orthorhombic C6H4N4S (Pbcn) by HSE06 -> theoretical minimum direct band gap 3.04 eV, theoretical electronic band gap Eg with SOC included 3.04 eV
Ti6CN (P-31c) by r²SCAN -> unscreened plasma energy of the conduction electrons 1.78 eV, smallest principal Drude plasma energy ħω_p 1.66 eV, ħω of the lowest plasmon 17.30 eV, LSPR quality factor −ε′/ε″ (λ = 633 nm) 0.04, solar absorptance of an opaque sample 45 %, luminous transmittance T_lum for a 10 nm thin film 25 %
monoclinic Hf2 Ni2 Pd2 Sb4 Zr1 (Pm) by r²SCAN -> elastic constant C44 46.8 GPa, elastic constant C55 38.7 GPa, elastic constant C66 48.0 GPa, elastic constant C15 0.5 GPa, elastic constant C25 -10.5 GPa, elastic constant C35 2.2 GPa
orthorhombic Sc-Ta-Ru compound ScTa2Ru2 (Cmcm) by r²SCAN -> theoretical band-gap energy 0.00 eV